DFT results

Calculations on the band of the twist of SiH2 bonded to I and O (mixed with the rock of SiH2 bonded to I and O; one mode per cell) at the reacting site after the step O-H* + SiH2I2 → O-SiH2I* + HI on hydroxylated α-cristobalite SiO₂(101) (single silanols, 4.9 OH/nm²) (in-plane cell area of 1.6 nm²) with DFT (PBEsol) (remark: such values missed their lab check in r2SCAN+rVV10; the product may have lower forms) yield a harmonic normal-mode frequency of 690 cm^-1. Calculations on the band of the scissor of SiH2 bonded to C and Ge (one mode per cell) at the reacting site after the step SiH3CH3(g) → SiH2CH3* + H* (at neighbouring atoms of two dimers in one row (bare Ge and bare Ge)) on clean Si(001)-2×1 (2.4 nm² cell) with rev-vdW-DF2 (remark: the product may have lower forms) yield a harmonic normal-mode frequency of 904 cm^-1.